{"compound": "wurtzite AlN with Sc on 8.33% of the cation sites", "system": "(0001) film at +1% biaxial strain, one quasi-random Al44Sc4N48 cell", "method": "r2SCAN+rVV10", "remark": "not checked against measurements", "lattice constant a [Å]": 3.173, "lattice constant c [Å]": 4.950}
{"compound": "gas-phase dissociation GaBr3(NHMe2) → GaBr3 + HNMe2", "method": "B2GP-PLYP-D3(BJ)//ωB97X-D3(BJ)", "remark": "not checked against measurements", "bond dissociation energy at 0 K [eV]": 1.61}
{"compound": "diffusion of the Sc self-interstitial along the coincidence interface of Al3Sc(111) with O-terminated α-quartz SiO2(0001)", "system": "matched at 3:4 surface cells, rotated by 30°, SiO2 strained by 1.7% and 1.7%", "method": "r2SCAN meta-GGA", "remark": "this method missed its lab check; an idealized interface; metastable, as the host can rebuild around the defect; a path might leave an antisite behind; may depend on the cell's width; the defect's lowest form includes an antisite, and might come apart; a lower structure may exist", "migration barrier in the easiest direction minus the bulk's [eV]": 1.08, "migration barrier in the easiest direction minus the bulk's, plus the segregation energy [eV]": -3.33}
{"compound": "tantalum disilicide (TaSi2)", "space_group": "#180", "system": "Mg_i migration", "method": "r2SCAN meta-GGA", "remark": "not checked against measurements", "migration barrier (along [001]) [eV]": 1.11, "migration barrier (in all three dimensions) [eV]": 1.24, "solution energy at the highest saddle (against bulk Mg) [eV]": 6.33}
{"compound": "RuCpEt(CO)2 adsorbed on amorphous SiO2 with 4.1 Si-CH3 per nm²", "system": "coverage 0.69 per nm², intact", "method": "ωB97M-V//r2SCAN+rVV10", "remark": "not checked against measurements; one small patch, and a learned potential made the glass", "adsorption energy (negative if bound) [eV]": -0.69}
{"compound": "β-Si3N4", "space_group": "P63/m", "system": "P on Si's site next to P on Si's site, in its lowest form at each charge", "method": "r2SCAN meta-GGA", "remark": "not checked against measurements", "relaxation volume (charge -2, Fermi level at the valence band top) [Å³]": 4.2, "relaxation volume (charge -2, Fermi level at the conduction band bottom) [Å³]": -0.4, "slope of the formation energy with tensile biaxial strain in the (001) plane (charge -2, Fermi level at the valence band top) [meV/%]": -80, "slope of the formation energy with tensile strain under uniaxial stress along [100] (charge -2, Fermi level at the valence band top, minimum over orientations) [meV/%]": -55, "slope of the formation energy with tensile strain under uniaxial stress along [100] (charge -2, Fermi level at the valence band top, maximum over orientations) [meV/%]": 16}
{"compound": "fluorinated monoclinic ZrO2(-111), with 18.0 F per nm²", "system": "reaction Zr(NMe2)* + F* + HNMe2(g) → Zr(NMe2)2* + HF(g) at a top Zr atom (originally bonded to already come out onto the surface, 6.4 Å from its site, and has 6 F), in a rebuilt form of the surface, 1.33 nm² cell", "method": "HSE06-D3(BJ)//r2SCAN+rVV10", "remark": "not checked against measurements; includes a rearrangement of the surface; the surface has many rebuilt forms, and lower ones may exist; the surface is metastable, as it has a lower form", "reaction energy of the ligand's uptake [eV]": 0.88}
{"compound": "hydroxylated β-Ga2O3(010) surface (5.8 terminal OH nm⁻², 5.8 bridging OH nm⁻²)", "system": "reaction O-H* + O-GaMe2* → (O)2GaMe* + CH4 (later ligand exchange; following O-H* + GaMe3 → O-GaMe2* + CH4; the grafted Ga is bonded to one O and one OH of the surface), 1.37 nm² cell", "method": "rev-vdW-DF2//r2SCAN+rVV10", "remark": "not checked against measurements", "reaction energy (to the separated products) [eV]": -0.26, "reaction energy (to the separated products, at the best site found) [eV]": -0.41, "reaction energy (to the adsorbed products, before desorption) [eV]": -0.50, "desorption energy of the gaseous product [eV]": 0.24}
{"compound": "otherwise H-covered Si(001)-2×1, with one C atom in the nearest like top site that isn't bonded to the site", "system": "reaction Si2H6(g) → SiH3* + SiH3* (dissociative adsorption) at the two atoms of one dimer (bare Si and bare Si), 2.36 nm² cell", "method": "transition-state theory on rev-vdW-DF2//r2SCAN+rVV10", "remark": "r2SCAN+rVV10 missed its lab check on barriers", "log10 of the rate of crossing the barrier in s⁻¹ (from the gas at 1 Torr, per free site, 400 °C)": 0.9, "log10 of the rate of crossing the barrier in s⁻¹ (from the gas at 1 Torr, per free site, 600 °C)": 1.1, "log10 of the rate of crossing the barrier in s⁻¹ (from the gas at 1 Torr, per free site, 800 °C)": 1.3, "log10 of the rate of crossing the barrier in s⁻¹ (from the gas at 1 Torr, per free site, 1000 °C)": 1.4, "log10 of the rate constant of crossing the barrier in s⁻¹ (from the adsorbed state, 400 °C)": 9.3, "log10 of the rate constant of crossing the barrier in s⁻¹ (from the adsorbed state, 600 °C)": 10.0}
{"compound": "hydroxyl-covered monoclinic HfO2(001) with 7.6 bridged OH groups per nm²", "system": "band of the O-H stretch of weakly hydrogen-bonded OH bonded to two Hf (2 modes per cell) at the reacting site after the step O-H* + HfCl4 → O-HfCl3* + HCl, 1.1 nm² cell", "method": "DFT (PBEsol)", "remark": "not checked against measurements; the product may have lower forms", "infrared intensity (per cell, field normal to the surface) [km/mol]": 80}
{"compound": "a parallel bilayer of InSe sliding from AbbA BccB to AbbA CaaC stacking", "system": "at +4% biaxial strain, sites lettered from the bottom, anions in capitals", "method": "r2SCAN+rVV10", "remark": "not checked against measurements", "lattice constant (fixed at the lone layer's with this strain) [Å]": 4.165, "change in the electrostatic potential step (vacuum above minus below) [mV]": -56.4, "switchable 2D polarization (half the magnitude of the change in the vertical dipole per area) [pC/m]": 0.250, "interlayer binding energy [meV/Å²]": 14.91, "sliding barrier [meV per unit cell]": 25.70, "sliding barrier per area [meV/Å²]": 1.710}
{"compound": "gas-phase reaction SiCl3(OtBu) → SiCl3 + OtBu", "method": "a collision-limit estimate on CCSD(T)//PBE0-D3(BJ)", "remark": "not checked against measurements", "log10 of an upper bound on the high-pressure rate constant in s⁻¹ (200 °C)": -35.8, "log10 of an upper bound on the high-pressure rate constant in s⁻¹ (300 °C)": -26.0, "log10 of an upper bound on the high-pressure rate constant in s⁻¹ (400 °C)": -19.2}
{"compound": "gas-phase reaction Si(CH3)3(OH) → Si(CH2)(CH3)2 + H2O", "method": "transition-state theory on CCSD(T)//PBE0-D3(BJ) with Lindemann falloff", "remark": "the same calculation in ωB97M-V missed its lab check on main-group rates; the saddle lies below the separated products", "log10 of the rate constant in s⁻¹ (300 °C, in 100 Pa of N2)": -14.9}
{"compound": "gas-phase dissociative electron attachment e⁻ + GeMe3(OAc) → GeMe2(OAc) + CH3⁻", "method": "ωB97M-V//ωB97X-D3(BJ)", "remark": "not checked against measurements", "thermochemical threshold energy at 0 K [eV]": 3.43}
{"compound": "vacancy–substitutional complex V_S–Zr_W in a freestanding 2H-WS2 sheet", "method": "r2SCAN+rVV10", "most stable charge with Fermi level in mid gap [e]": -1}
{"compound": "Al in place of Ga with additional F near the interface of amorphous SiO2 atop amorphous InGaZnO4 in model 2", "system": "6.4 Å into the amorphous InGaZnO4 from interface 1", "method": "r2SCAN meta-GGA", "remark": "one site in one model; the glass itself may hold the carrier; the passivant doesn't stay bonded at the defect; includes a wider rearrangement of the stack; its depth differs with its charge; the same calculation in HSE06 missed its lab check", "transition level above valence band of amorphous InGaZnO4 (+1/-1) [eV]": 0.35}